First-principles data

Mg3CdS4 in P-43m
functional: Boltzmann equation in the hybrid HSE06
relative weight of the Wigner coherence term in κ_lat at room temperature (BTE with the HSE06 hybrid functional): 2.00 %
lattice thermal conductivity anisotropy ratio κ_max/κ_min at room temperature (BTE, HSE06): 1.00
LTC in the most thermally resistive direction at room temperature from the phonon Boltzmann equation at the HSE06 level: 13.22 W/(m·K)
mean relative phonon linewidth at room temperature (BTE, HSE06): 0.90 %
directionally averaged HSE06 κL at room temperature: 13.2 W/(m·K)

beta-Si3N4
functional: Boltzmann equation in the hybrid HSE06
relative weight of the Wigner coherence term in κ_lat at room temperature (BTE with the HSE06 hybrid functional): 0.10 %
lattice thermal conductivity anisotropy ratio κ_max/κ_min at room temperature (BTE, HSE06): 2.36
LTC in the most thermally resistive direction at room temperature from the phonon Boltzmann equation at the HSE06 level: 137.82 W/(m·K)
mean relative phonon linewidth at room temperature (BTE, HSE06): 0.17 %
directionally averaged HSE06 κL at room temperature: 200.2 W/(m·K)
observed: thermal conductivity = 30 W/(m K) (ceramic, hot-pressed, average of commercial grades)

monoclinic Y2MoO6
functional: Boltzmann equation in the hybrid HSE06
relative weight of the Wigner coherence term in κ_lat at room temperature (BTE with the HSE06 hybrid functional): 23.53 %
lattice thermal conductivity anisotropy ratio κ_max/κ_min at room temperature (BTE, HSE06): 1.39
LTC in the most thermally resistive direction at room temperature from the phonon Boltzmann equation at the HSE06 level: 2.34 W/(m·K)
mean relative phonon linewidth at room temperature (BTE, HSE06): 2.55 %
directionally averaged HSE06 κL at room temperature: 2.71 W/(m·K)

CuGa5Se8 in P-42m, tetragonal
functional: Boltzmann equation in the hybrid HSE06
relative weight of the Wigner coherence term in κ_lat at room temperature (BTE with the HSE06 hybrid functional): 2.18 %
lattice thermal conductivity anisotropy ratio κ_max/κ_min at room temperature (BTE, HSE06): 1.77
smallest principal value of the lattice thermal conductivity tensor at room temperature (HSE06): 3.96 W/(m·K)
mean relative phonon linewidth at room temperature (BTE, HSE06): 1.03 %
HSE06-BTE ⟨κl⟩ at room temperature: 5.99 W/(m·K)

ZnGaAlO4 in Imma
functional: Boltzmann equation in the hybrid HSE06
relative weight of the Wigner coherence term in κ_lat at room temperature (BTE with the HSE06 hybrid functional): 1.92 %
lattice thermal conductivity anisotropy ratio κ_max/κ_min at room temperature (BTE, HSE06): 1.06
LTC in the most thermally resistive direction at room temperature from the phonon Boltzmann equation at the HSE06 level: 23.00 W/(m·K)
mean phonon Γ/ω (HSE06, 300 K): 1.3 %
directionally averaged HSE06 κL at room temperature: 23.69 W/(m·K)

wurtz-kesterite Cu2ZnSiS4
functional: Boltzmann equation in the hybrid HSE06
relative weight of the Wigner coherence term in κ_lat at room temperature (BTE with the HSE06 hybrid functional): 3.20 %
lattice thermal conductivity anisotropy ratio κ_max/κ_min at room temperature (BTE, HSE06): 1.11
LTC in the most thermally resistive direction at room temperature from the phonon Boltzmann equation at the HSE06 level: 4.71 W/(m·K)
mean relative phonon linewidth at room temperature (BTE, HSE06): 3.28 %
directionally averaged HSE06 κL at room temperature: 4.9 W/(m·K)

Be2Si2As3P in C2, monoclinic
functional: Boltzmann equation in the hybrid HSE06
relative weight of the Wigner coherence term in κ_lat at room temperature (BTE with the HSE06 hybrid functional): 0.04 %
lattice thermal conductivity anisotropy ratio κ_max/κ_min at room temperature (BTE, HSE06): 1.05
LTC in the most thermally resistive direction at room temperature from the phonon Boltzmann equation at the HSE06 level: 97.68 W/(m·K)
mean relative phonon linewidth at room temperature (BTE, HSE06): 0.25 %
directionally averaged HSE06 κL at room temperature: 99.8 W/(m·K)

BaGa2SiS6 in P1, triclinic
functional: Boltzmann equation in the hybrid HSE06
relative weight of the Wigner coherence term in κ_lat at room temperature (BTE with the HSE06 hybrid functional): 15.00 %
lattice thermal conductivity anisotropy ratio κ_max/κ_min at room temperature (BTE, HSE06): 1.24
LTC in the most thermally resistive direction at room temperature from the phonon Boltzmann equation at the HSE06 level: 0.72 W/(m·K)
mean relative phonon linewidth at room temperature (BTE, HSE06): 2.90 %
directionally averaged HSE06 κL at room temperature: 0.80 W/(m·K)

BaCrTeO6 in C2, monoclinic
functional: Boltzmann equation in the hybrid HSE06
relative weight of the Wigner coherence term in κ_lat at room temperature (BTE with the HSE06 hybrid functional): 10.25 %
mean relative phonon linewidth at room temperature (BTE, HSE06): 3.38 %

YSc3O6 in P2_1/m, monoclinic
functional: Boltzmann equation in the hybrid HSE06
relative weight of the Wigner coherence term in κ_lat at room temperature (BTE with the HSE06 hybrid functional): 11.00 %
lattice thermal conductivity anisotropy ratio κ_max/κ_min at room temperature (BTE, HSE06): 1.92
LTC in the most thermally resistive direction at room temperature from the phonon Boltzmann equation at the HSE06 level: 4.56 W/(m·K)
mean relative phonon linewidth at room temperature (BTE, HSE06): 1.90 %
directionally averaged HSE06 κL at room temperature: 6.34 W/(m·K)

CuMgP2O7 in P-1, triclinic
functional: Boltzmann equation in the hybrid HSE06
relative weight of the Wigner coherence term in κ_lat at room temperature (BTE with the HSE06 hybrid functional): 11.80 %
mean relative phonon linewidth at room temperature (BTE, HSE06): 2.16 %

VOF2 in Cc
functional: Boltzmann equation in the hybrid HSE06
relative weight of the Wigner coherence term in κ_lat at room temperature (BTE with the HSE06 hybrid functional): 6.08 %
mean phonon Γ/ω (HSE06, 300 K): 2.4 %

InAlS3 in P61
functional: Boltzmann equation in the hybrid HSE06
relative weight of the Wigner coherence term in κ_lat at room temperature (BTE with the HSE06 hybrid functional): 5.56 %
lattice thermal conductivity anisotropy ratio κ_max/κ_min at room temperature (BTE, HSE06): 1.29
LTC in the most thermally resistive direction at room temperature from the phonon Boltzmann equation at the HSE06 level: 3.50 W/(m·K)
mean relative phonon linewidth at room temperature (BTE, HSE06): 1.92 %
directionally averaged HSE06 κL at room temperature: 3.83 W/(m·K)

LiLa2TaO6 in P21/c
functional: Boltzmann equation in the hybrid HSE06
relative weight of the Wigner coherence term in κ_lat at room temperature (BTE with the HSE06 hybrid functional): 30.00 %
lattice thermal conductivity anisotropy ratio κ_max/κ_min at room temperature (BTE, HSE06): 1.31
smallest principal value of the lattice thermal conductivity tensor at room temperature (HSE06): 1.52 W/(m·K)
mean relative phonon linewidth at room temperature (BTE, HSE06): 6.50 %
HSE06-BTE ⟨κl⟩ at room temperature: 1.78 W/(m·K)

V4O7F5 in P1, triclinic
functional: Boltzmann equation in the hybrid HSE06
relative weight of the Wigner coherence term in κ_lat at room temperature (BTE with the HSE06 hybrid functional): 20.73 %
mean phonon Γ/ω (HSE06, 300 K): 3.6 %

TlTaTeO6 in P312, trigonal
functional: Boltzmann equation in the hybrid HSE06
relative weight of the Wigner coherence term in κ_lat at room temperature (BTE with the HSE06 hybrid functional): 5.78 %
lattice thermal conductivity anisotropy ratio κ_max/κ_min at room temperature (BTE, HSE06): 9.37
LTC in the most thermally resistive direction at room temperature from the phonon Boltzmann equation at the HSE06 level: 0.38 W/(m·K)
mean phonon Γ/ω (HSE06, 300 K): 3.1 %
directionally averaged HSE06 κL at room temperature: 2.49 W/(m·K)